Simulation summary

formula  symmetry  system  method  result  measured
cubic perovskite AlBiO3  Pm-3m  -  HSE06  computed band-gap energy 2.69 eV  -
La4MgOS6  P63mc  -  PET-OMat-S (machine-learned potential)  V/N 22.5 Å³/atom  -
BaCaHf2O6  P4/mmm  on the lattice of BaPbHf2O6  GGA-PBEsol  mean NN distance 2.222 Å; mean Ca-site bond distance (CN = 12) 2.882 Å  -
Ru$_{2}$V$_{2}$SrO$_{9}$  No. 36  -  r²SCAN  maximum local spin moment 0.690 μB  -
Cs4MnNi3F12  R-3m  -  PET-OMat-S (machine-learned potential)  Voigt–Reuss–Hill shear modulus 23.11 GPa; Hill Young's modulus E$_{H}$ 59.70 GPa; c$_{11}$ 76.89 GPa; c$_{12}$ 31.57 GPa; c$_{13}$ 29.07 GPa; c$_{33}$ 99.07 GPa  -
A-type yttrium oxide  No. 164  (10-10) plane strained biaxially by +2%, remaining dimensions unchanged  LDA  computed smallest direct gap 4.455 eV  unstrained Y2O3 (cubic, Ia-3): band gap = 5.6 eV
VO$_{2}$ (vanadium dioxide)  No. 136  fixed NbO$_{2}$ cell  GGA-PBE  density of states within about 0.2 eV of the Fermi energy 0.647 states/eV per atom; degree of spin polarisation around E$_{F}$ 99.98 %; maximum local spin moment 1.155 μB  -
4H-tin disulfide  No. 186  -  r²SCAN+rVV10  V/N 23.0 Å³/atom  -
MnFePtCo5  Pmmm  -2% uniaxial strain along [010]  GGA-PBE  density of states within about 0.2 eV of the Fermi energy 1.192 states/eV per atom; degree of spin polarisation around E$_{F}$ -44.40 %; maximum local spin moment 3.052 μB; E$_{strain}$ 3.740 meV per atom; longitudinal stress in uniaxial tension (+) or compression (−) -5.177 GPa  -
Sn$_{2}$Ge$_{2}$SeTe$_{3}$  No. 6  -  rev-vdW-DF2  V/N 29.1 Å³/atom  -
TaZrSiGe  No. 25  at 8 gigapascals  GGA-PBE  density of states within about 0.2 eV of the Fermi energy 0.429 states/eV per atom  -
MoHfN$_{2}$  No. 187  (11-20) plane strained biaxially by +1.5%, remaining dimensions unchanged  GGA-PBEsol  mean NN distance 2.196 Å; minimum first-shell distance around Hf 2.278 Å; distance from hafnium to the furthest atom in its first coordination sphere 2.285 Å  -